Calculated properties

Compound, System, Method, Remark, Result
perovskite SrZrO3 with 1 V_Sr + 1 V_O per 8 f.u., "minimum-energy configuration among those sampled, fully optimized, Pm symmetry, a ≤ b ≤ c in pseudocubic notation, monodomain, clamped-cell response at 0 K", LDA, the same calculation in r2SCAN+rVV10 missed its lab check, Tr(ε_static)/3 27.8; static dielectric constant ε_0 in the a direction 28.1; static dielectric tensor component ε_bb 26.3; static ε_r along c 29.1
monoclinic (P21/c) HfO2 with S on 1.56% of the anion sites, "stress-free, Hf32O63S cell", GGA-PBEsol, -, "orientationally averaged static dielectric constant, clamped cell 19.0; lowest principal static dielectric constant at constant strain 15.5; intermediate principal static dielectric constant at constant strain 19.6; highest principal static relative permittivity at constant strain 21.8"
S-substituted polar orthorhombic ZrO2 (Pca2_1) with S on 1.56% of the anion sites, "Zr32O63S supercell, zero stress", HSE06, -, "orientationally averaged static dielectric constant, clamped cell 25.3; static k value along the long a-axis at fixed strain 21.7; static dielectric constant along b at fixed strain 27.4; clamped static relative permittivity along the polar axis c 26.9"
rutile TiO2 codoped with 1 Zn_Ti and 2 Sb_Ti per 16 f.u., "lowest-energy arrangement identified, unstressed, P1, a ≤ b in the ideal rutile setting, single-domain constant-strain response at 0 K", r²SCAN+rVV10 with PBEsol's Born charges and ε∞, "this method missed its lab check; the rutile cell can't hold a distortion that may lower it; a very soft mode makes the permittivity uncertain along one axis; functionals disagree on whether it's polar; the cell is polar, so this may be a frozen ferroelectric's response; its symmetry isn't settled; undoped rutile TiO2 comes out much too soft", Tr(ε_static)/3 1370; static dielectric constant ε_0 in the a direction 1790; static dielectric tensor component ε_bb 1820; static ε_r along c 500